crystal	system	method	remark	E_b to the domain wall (positive if attractive) [eV]	magnitude of the defect energy difference between the two domains [eV]
Zn_Al substitutional defect at the 180° DW on (21-30) in wz-AlN	an IDB* with a kink every 2½ cells, whose step moves those kinks, charge -1, one defect per 82 Å² of wall	PBEsol on r2SCAN+rVV10 geometries	not checked against measurements; uncorrected for its images' field, which can attract the wall	0.043	0.000